* PdNiSi2 (Pmn21), -1.2% uniaxial strain along [010]: PBEsol longest distance from Si to its first shell of neighbours 2.687 Å, mean transverse strain 0.389 %
* Ge3Si5C4 (Pm), -1.6% biaxial strain in the (100) plane: r²SCAN longest distance from Si to its first shell of neighbours 2.470 Å, strain normal to the (100) plane 1.308 %
* Hf$_{3}$SiO$_{8}$ (Immm, no. 71), -0.8% [010] uniaxial strain: PBEsol longest distance from Si to its first shell of neighbours 1.915 Å, mean transverse strain 0.099 %
* TiMoSi$_{4}$ (Amm2, no. 38), -1.6% [100] uniaxial strain: PBEsol longest distance from Si to its first shell of neighbours 2.805 Å, mean transverse strain 0.772 %
* Y$_{2}$GeSiO$_{7}$ (Cm, no. 8), +0.75% [001] uniaxial strain: PBE longest distance from Si to its first shell of neighbours 1.659 Å, mean transverse strain -0.252 %
* C54-titanium disilicide, +1% [010] uniaxial strain: PBEsol longest distance from Si to its first shell of neighbours 2.782 Å, mean transverse strain -0.061 %
* PtNiSi$_{2}$ (Pmn2$_{1}$, no. 31), +1.5% (010) biaxial strain: PBEsol longest distance from Si to its first shell of neighbours 2.759 Å, strain normal to the (010) plane -1.478 %
* W$_{3}$Mo$_{2}$Si$_{10}$ (C2/m, no. 12), -1% [001] uniaxial strain: PBEsol longest distance from Si to its first shell of neighbours 2.626 Å, mean transverse strain 0.189 %
* Sn$_{2}$GeSiO$_{8}$ (Pmmm, no. 47), -0.8% [100] uniaxial strain: PBE longest distance from Si to its first shell of neighbours 1.974 Å, mean transverse strain 0.304 %
* GeSiO$_{4}$ (P2$_{1}$, no. 4), pressurized to 8 GPa: r²SCAN longest distance from Si to its first shell of neighbours 1.621 Å, change in volume -18.73 %
* GeSiCSn (Pmn2$_{1}$, no. 31), -3% [100] uniaxial strain: PBEsol longest distance from Si to its first shell of neighbours 1.860 Å, mean transverse strain 0.499 %
* titanium orthosilicate (Cmmm, no. 65), +1.6% [100] uniaxial strain: PBE longest distance from Si to its first shell of neighbours 1.862 Å, mean transverse strain -0.240 %
* YLuSi$_{2}$O$_{7}$ (C2, no. 5), +1% [001] uniaxial strain: PBEsol longest distance from Si to its first shell of neighbours 1.644 Å, mean transverse strain -0.333 %
* Sn$_{2}$GeSi$_{7}$ (Cm, no. 8), -1% (010) biaxial strain: PBE longest distance from Si to its first shell of neighbours 2.602 Å, strain normal to the (010) plane 0.513 %
* Ge$_{2}$Si$_{3}$O$_{10}$ (C2, no. 5), -0.5% (001) biaxial strain: PBE longest distance from Si to its first shell of neighbours 1.640 Å
* orthorhombic PtSi (Pnma), -3.6% biaxial strain in the (001) plane: PBE longest distance from Si to its first shell of neighbours 2.775 Å, strain normal to the (001) plane 3.747 %
* ZrTiSi4 (Amm2), +2.4% biaxial strain in the (001) plane: PBEsol longest distance from Si to its first shell of neighbours 3.067 Å, strain normal to the (001) plane -1.742 %
* disodium metasilicate (Cmc2$_{1}$, no. 36), -2.4% (010) biaxial strain: PBEsol longest distance from Si to its first shell of neighbours 1.688 Å, strain normal to the (010) plane 1.996 %
* TiSi$_{2}$GeO$_{8}$ (P$\bar{1}$, no. 2): r²SCAN longest distance from Si to its first shell of neighbours 1.846 Å
* Ge$_{3}$Si$_{5}$ (Cm, no. 8), +1% [100] uniaxial strain: PBEsol longest distance from Si to its first shell of neighbours 2.414 Å, mean transverse strain -0.172 %
* SnSiO$_{4}$ (P2$_{1}$, no. 4), -0.8% (100) biaxial strain: PBE longest distance from Si to its first shell of neighbours 1.641 Å, strain normal to the (100) plane 0.652 %
* Ni$_{2}$GeSi (Pmn2$_{1}$, no. 31), +3% (001) biaxial strain: PBEsol longest distance from Si to its first shell of neighbours 2.406 Å, strain normal to the (001) plane -3.447 %
* RuMo$_{3}$Si$_{8}$ (Cmmm, no. 65), +1% [010] uniaxial strain: PBEsol longest distance from Si to its first shell of neighbours 2.599 Å, mean transverse strain -0.273 %
* lutetium disilicate (C2/m, no. 12), +1% (010) biaxial strain: PBEsol longest distance from Si to its first shell of neighbours 1.645 Å, strain normal to the (010) plane -1.052 %
* TiVSi4 (Amm2), -1.2% biaxial strain in the (010) plane: PBEsol longest distance from Si to its first shell of neighbours 3.035 Å, strain normal to the (010) plane 0.977 %
* CoNi$_{3}$Si$_{8}$ (C2/m, no. 12), -1% [010] uniaxial strain: LDA longest distance from Si to its first shell of neighbours 2.680 Å, mean transverse strain 0.287 %
* Si$_{2}$CN$_{4}$ (Aea2, no. 41), +1.2% (001) biaxial strain: PBEsol longest distance from Si to its first shell of neighbours 1.747 Å, strain normal to the (001) plane -0.679 %
* IrCoGeSi (P21), -1.5% biaxial strain in the (001) plane: PBE (remark: doubtful) longest distance from Si to its first shell of neighbours 3.114 Å
* SnSi (Pmma, no. 51): PBEsol longest distance from Si to its first shell of neighbours 2.591 Å
* Ta$_{5}$Pt$_{3}$Si$_{8}$ (Pm, no. 6), +1.5% (001) biaxial strain: r²SCAN longest distance from Si to its first shell of neighbours 3.126 Å, strain normal to the (001) plane -1.543 %
* ZrSi$_{5}$N$_{8}$ (Pm, no. 6), +1.5% (010) biaxial strain: PBE longest distance from Si to its first shell of neighbours 1.858 Å, strain normal to the (010) plane -0.622 %
* TiGeSi (F222, no. 22), -1.5% [001] uniaxial strain: PBE longest distance from Si to its first shell of neighbours 2.856 Å, mean transverse strain 0.286 %